An O atom (in C10H10LaO3; bonded to 2 O) of the adsorbed product of the step O-La(C5H5)2* + O3 → O-La(C5H5)(C5H5O3)* (earlier: LaCp3 binds at O-H and loses Cp as CpH) on α-cristobalite SiO₂(101) surface with 4.9 single silanol groups per nm² (areal coverage of 0.61 per square nanometer) was studied in r2SCAN ΔSCF on r2SCAN+rVV10 geometries (remark: not checked against measurements; the product may have lower forms), where its initial-state part of the O 1s shift (relative to O bonded to 2 O in gaseous O3) equals -5.31 eV.

An O atom (bonded to 2 In and 2 Zn; to 2 In and 1 Zn without the defect; 3.84 Å from the defect) at interstitial H (charge -1; as a hydroxyl; nearest metals Zn at 2.3 Å, Zn at 2.4 Å, In at 2.8 Å, Zn at 3.0 Å and In at 3.0 Å) in amorphous indium-zinc oxide (1:2 In:Zn) was studied in r2SCAN (remark: such values missed their lab check; a learned potential made the glass; it may ionize in a larger cell; metals trap two of the electrons, and in HSE06 such forms are almost never as stable as charge +1), where its oxygen-17 quadrupolar coupling C_Q equals 2.30 MHz and its electric-field-gradient (EFG) asymmetry η equals 0.64.